r2SCAN predicts that the Pd_Ta defect in rock-salt tantalum(IV) carbide (substitution level 1/16) has an a of 4.467 Å, an average nearest-neighbor distance at the 6-coordinate dopant site of 2.271 Å and an atomic volume change ΔΩ/Ω_0 of 0.311 %.
SevenNet-0 (machine-learned potential) gives the Se_S defect in Cu3NbS2Te2 (Cmm2) (substitution level 1/8) a ΔE_sub of 0.13 eV.
AM05 gives Ca2CdSb2 (100) (Pnma) (film 10.7 angstroms in thickness) an EA of 2.01 eV.
PET-OMat-S (machine-learned potential) gives a neutral S vacancy in 2H-CrS2 (P63/mmc) (24-atom cell, Cr-rich) (remark: doubtful: it includes the strain energy of another functional's geometry) a defect formation enthalpy ΔH_f of 1.09 eV.
PBEsol gives the Zn_Cu defect (4-fold site) in Ba2Cu3O5 (C2/m) (substitution level 1/15) a ΔE_sub of -0.89 eV.
HSE06 gives Mg8Bi (001) (I4/mmm) (film 8.9 angstroms in thickness) (remark: doubtful) an average DOS within approximately ±0.2 eV of the Fermi level of 0.432 states/eV per atom.
HSE06 gives Ga2AlAsTe3 (Cm) a calculated lowest direct bandgap of 0.813 eV.
r2SCAN-L gives Mg2Y2Cu (Ibam) (remark: doubtful: it includes the strain energy of another functional's geometry) an E_form of -0.11 eV per atom.
N12 gives the neutral C_i defect in ScHf3Zn8 (P3m1) (36-atom simulation cell, with respect to the elemental phases) (remark: doubtful: it includes the strain energy of another functional's geometry) a defect formation enthalpy ΔH_f of 1.14 eV.
PBEsol predicts that Sc2IrCo (110) (Fm-3m) (film 11.1 angstroms in thickness) (remark: doubtful: the cells may be in different spin or electronic states, so their differences needn't come from the stated change) has an average DOS within approximately ±0.2 eV of the Fermi level of 0.789 states/eV per atom.
MACE-MPA-0 (machine-learned potential) predicts that Ba2SrMg (P4mm) (remark: without LO-TO splitting) has a maximum zone-center phonon frequency (no LO-TO splitting) of 151 cm-1.
WC predicts that Fe substituting for Cr (site 2 of 4) in Ta3Cr8Ga (P3m1) (1 in 24) has an average DOS within approximately ±0.4 eV of the Fermi level of 0.837 states/eV per atom.
HISS gives Bi3AsS3 (010) (P2_1/m) (film 4.1 angstroms in thickness) a calculated energy band gap of 1.63 eV.
HSE06 predicts that the neutral Au_Y defect in YAuIn (P31m) (simulation box of 27 atoms) has an average DOS within approximately ±0.4 eV of the Fermi level of 0.369 states/eV per atom.
HSE06 gives the As_Ge defect in La2Rh3Ge (R-3m) (substitution level 1/4) a ΔE_sub of -0.24 eV.
HSE06 predicts that the neutral Va_C defect (site 6 of 6) in Nb3WV2C6 (Pm) (24-atom simulation cell, with respect to the elemental phases) (remark: doubtful: it includes the strain energy of another functional's geometry) has a defect formation enthalpy ΔH_f of 0.07 eV.